Computed values

Formula  Space group  Method  Bulk modulus B [GPa]
MnAu2Ag6  C2/m, no. 12  DFT (PBEsol)  129
LuScMn2Ru2Si4  C222  PET-OMat-S (machine-learned potential)  147
LaAuAsH  P3m1, no. 156  DFT (PBEsol)  89
Mg3CuAl3Ge2  P-62m, no. 189  DFT (PBEsol)  74
Sc4TiN5  I4/mmm, no. 139  DFT (PBEsol)  227
Mg4ZnCdO6  C2, no. 5  DFT (PBEsol)  159
Ca3Cu7Zn2  R-3m  r2SCAN meta-GGA  80
NbMn4P2  P4_2/mnm, no. 136  PET-OMat-S (machine-learned potential)  207
Au4Cu2Li3  C2/m, no. 12  r2SCAN meta-GGA  93
ordered CdGeP0.5As1.5  C2, no. 5  PET-MAD-S 1.6+D3(BJ) (machine-learned potential)  66
Ag2In3Bi  Fmm2, no. 42  SevenNet-l3i5 (machine-learned potential)  46
Cu2CdGeS3Te  Cm, no. 8  DFT (PBEsol)  71
MoRu5Co  P3m1, no. 156  PET-OMat-S (machine-learned potential)  261
ordered Hg0.25Zn0.75Se  Cm, no. 8  SevenNet-0+D3(BJ) (machine-learned potential)  58
RbLi2AcBiSb  C2/m, no. 12  r2SCAN meta-GGA  24
BaSrPt2Al3  Cm, no. 8  PET-MAD-S 1.6 (machine-learned potential)  64
ordered InP0.8Sb0.2  I-4m2, no. 119  DFT-LDA  64
ZnIr2Sn2  P-3m1, no. 164  PET-MAD-S 1.6 (machine-learned potential)  144
MgZr3Pt2PdIn2  Amm2  SevenNet-0 (machine-learned potential)  119
PdAu2In6  Immm, no. 71  PET-MAD-S 1.6 (machine-learned potential)  68
CdZn2S2Te  Imm2  DFT (PBEsol)  61
CuAsSe2  Pnma  rVV10  40
BaTeSe2  C2/c, no. 15  r2SCAN meta-GGA  16
Pt4Cu5Al  P-1, no. 2  EAM (force field)  163